Relaxed structures from a DFT study of P on S's site in ZnS (F-43m)

They can include metastable forms, forms that only their symmetry keeps from distorting, and reference structures, such as a clean host or a free molecule. Many lattices were held, and may come from another functional. Learned potentials proposed many of the starting structures, and made any amorphous part.

A supercell with the defect (1 P, 107 S and 108 Zn atoms, charge +3), relaxed in r2SCAN:
216
Lattice="0 16.1704 0 -16.1704 0 0 0 0 16.1704" pbc="T T T"
Zn -13.461 8.073 -0.002
Zn -16.161 10.718 0.008
Zn -8.121 13.474 0.003
Zn -2.772 13.069 0.191
P -2.305 15.369 0.355
S -3.48 0.852 1.126
S -14.937 1.287 1.289
S -9.438 1.338 1.341
S -12.16 4.007 1.337
S -6.745 4.048 1.324
S -1.338 4.059 1.345
S -9.467 6.715 1.341
S -12.117 9.428 1.339
S -14.815 12.119 1.323
S -12.134 14.827 1.342
S -6.707 14.813 1.333
S -14.811 6.737 1.35
S -4.049 6.744 1.356
S -6.791 9.383 1.37
S -1.347 9.407 1.358
S -9.435 12.129 1.351
S -4.182 11.96 1.47
Zn -13.499 0.011 2.637
Zn -16.146 2.72 2.663
Zn -10.803 2.687 2.687
Zn -13.467 5.382 2.693
Zn -8.131 5.411 2.695
Zn -2.684 5.425 2.678
Zn -16.149 8.064 2.707
Zn -10.788 8.075 2.701
Zn -5.418 8.064 2.712
Zn -13.437 10.749 2.695
Zn -2.702 10.657 2.749
Zn -8.116 10.762 2.708
Zn -5.466 13.442 2.733
Zn -10.786 13.474 2.694
Zn -8.112 16.16 2.667
Zn -5.707 3.015 3.027
Zn -15.865 13.149 3.021
Zn -2.92 0.217 3.275
S -12.159 1.331 4.011
S -14.822 4.031 4.035
S -9.439 4.021 4.03
S -12.131 6.729 4.038
S -6.752 6.711 4.049
S -1.342 6.731 4.046
S -14.821 9.44 4.036
S -12.129 12.131 4.039
S -9.426 14.82 4.028
S -6.74 1.301 4.058
S -1.272 1.403 4.148
S -3.999 4.047 4.065
S -9.447 9.421 4.051
S -4.072 9.385 4.086
S -6.775 12.107 4.074
S -1.395 12.104 4.058
S -4.11 14.742 4.148
S -14.82 14.848 4.059
Zn -10.795 -0.001 5.359
Zn -13.461 2.696 5.384
Zn -8.128 2.69 5.418
Zn -16.147 5.397 5.389
Zn -10.779 5.39 5.385
Zn -5.396 5.418 5.429
Zn -13.462 8.087 5.387
Zn -8.099 8.078 5.4
Zn -2.688 8.058 5.411
Zn -16.16 10.742 5.424
Zn -10.786 10.773 5.4
Zn -5.413 10.759 5.414
Zn -13.435 13.473 5.423
Zn -8.123 13.464 5.411
Zn -2.679 2.738 5.504
Zn -2.682 13.436 5.494
Zn -16.135 16.152 5.494
Zn -5.439 16.157 5.506
S -9.451 1.33 6.726
S -12.121 4.04 6.724
S -6.746 4.032 6.724
S -14.813 6.746 6.728
S -9.437 6.731 6.736
S -12.13 9.433 6.738
S -1.354 9.427 6.738
S -14.82 12.128 6.726
S -12.106 14.827 6.737
S -4.046 1.348 6.76
S -14.79 1.355 6.761
S -1.321 4.079 6.774
S -4.045 6.74 6.752
S -6.754 9.424 6.752
S -9.448 12.121 6.754
S -4.06 12.097 6.766
S -6.779 14.798 6.777
S -1.343 14.813 6.773
Zn -13.438 0.002 8.098
Zn -8.122 0.002 8.105
Zn -2.685 0.01 8.114
Zn -16.136 2.715 8.1
Zn -10.771 2.708 8.075
Zn -5.415 2.709 8.1
Zn -13.451 5.407 8.068
Zn -8.091 5.394 8.084
Zn -2.689 5.423 8.108
Zn -16.146 8.101 8.075
Zn -10.775 8.089 8.084
Zn -5.406 8.083 8.096
Zn -13.465 10.781 8.088
Zn -8.097 10.776 8.1
Zn -2.691 10.758 8.105
Zn -16.144 13.454 8.108
Zn -10.784 13.467 8.106
Zn -5.406 13.453 8.103
S -12.09 1.348 9.427
S -6.76 1.348 9.426
S -1.332 1.364 9.423
S -9.427 4.043 9.427
S -14.793 4.067 9.423
S -4.06 4.069 9.408
S -12.117 6.746 9.429
S -6.747 6.738 9.433
S -1.343 6.785 9.418
S -14.816 9.444 9.432
S -9.436 9.435 9.441
S -4.039 9.416 9.437
S -12.133 12.129 9.444
S -1.341 12.115 9.433
S -14.792 14.814 9.417
S -4.046 14.818 9.422
S -6.74 12.122 9.458
S -9.444 14.822 9.454
Zn -16.115 0.023 10.73
Zn -5.39 0.009 10.732
Zn -13.417 2.724 10.741
Zn -2.674 2.756 10.72
Zn -16.134 5.459 10.726
Zn -2.673 13.492 10.742
Zn -10.783 0.002 10.806
Zn -8.098 2.703 10.784
Zn -10.764 5.405 10.769
Zn -5.404 5.4 10.777
Zn -13.454 8.104 10.771
Zn -8.09 8.088 10.78
Zn -2.69 8.087 10.8
Zn -5.387 10.746 10.761
Zn -16.162 10.771 10.786
Zn -10.779 10.784 10.783
Zn -13.475 13.467 10.796
Zn -8.104 13.477 10.778
S -4.069 1.41 12.04
S -1.345 4.133 12.039
S -9.422 1.345 12.146
S -14.768 1.369 12.067
S -6.746 4.048 12.128
S -12.101 4.055 12.123
S -9.427 6.744 12.132
S -4.051 6.738 12.128
S -14.8 6.758 12.12
S -12.123 9.447 12.134
S -6.736 9.438 12.136
S -1.341 9.437 12.146
S -14.839 12.129 12.146
S -9.429 12.136 12.142
S -3.99 12.107 12.112
S -12.136 14.822 12.141
S -6.716 14.847 12.143
S -1.304 14.834 12.066
Zn -2.55 0.204 13.225
Zn -5.615 13.192 13.228
Zn -16.019 2.888 13.275
Zn -5.382 2.723 13.444
Zn -13.481 0.017 13.458
Zn -8.101 0.008 13.498
Zn -10.788 2.696 13.477
Zn -13.429 5.428 13.455
Zn -8.099 5.389 13.472
Zn -2.687 5.406 13.454
Zn -16.154 8.075 13.469
Zn -10.778 8.092 13.466
Zn -5.407 8.067 13.465
Zn -8.118 10.75 13.472
Zn -2.686 10.745 13.504
Zn -13.474 10.782 13.476
Zn -10.792 13.474 13.476
Zn -0.002 13.499 13.459
S -1.255 1.584 14.542
S -12.143 1.345 14.822
S -6.688 1.346 14.83
S -9.425 4.026 14.828
S -4.049 4.043 14.827
S -14.781 4.091 14.806
S -12.104 6.747 14.827
S -6.747 6.73 14.826
S -1.345 6.734 14.818
S -14.814 9.424 14.825
S -9.443 9.433 14.833
S -4.046 9.41 14.827
S -12.144 12.143 14.83
S -14.864 14.846 14.821
S -9.433 14.825 14.828
S -6.744 12.106 14.856
S -1.342 12.13 14.872
S -3.655 15.007 14.854
Zn -0.104 0.142 15.915
Zn -2.522 2.803 16.01
Zn -5.441 16.082 16.085
Zn -10.798 0.004 16.156
Zn -13.516 2.671 16.155
Zn -8.108 2.668 16.165
Zn -16.142 5.415 16.153
Zn -10.806 5.355 16.166
Zn -5.375 5.422 16.163
Zn -8.123 8.052 16.166
Zn -2.689 8.062 16.167
Zn -5.458 10.655 16.16
Zn -10.79 10.791 16.166
Zn -13.473 13.514 16.153
